With LDA, we obtain for S substituting for As (site 2 of 3) in CuSn2As3 [Cc] (1 in 18) (remark: doubtful: it includes the strain energy of another functional's geometry) a substitution energy of 0.0 eV.
Calculations on an intermetallic Sc$_4$HfCu$_5$(110) slab [P4/mmm, tetragonal] (9.0 Å thick) with HSE06 yield a DOS near E$_F$ (about ±0.2 eV) of 0.723 states/eV per atom.
With rMS-RPBEl, we obtain for a neutral Y vacancy (next to 3 Si and 3 Te) in Y8Si3Te4Se [R-3m] (32-atom cell) a DOS near E$_F$ (about ±0.4 eV) of 0.293 states/eV per atom.
With MS-B86bl, we obtain for the (010) surface plane of palladium platinum germanide (Pd$_2$PtGe$_2$) [Cmc2$_1$, orthorhombic] (20.4 Å thick) (remark: doubtful: it includes the strain energy of another functional's geometry) a surface energy σ of 1.0 J m-2.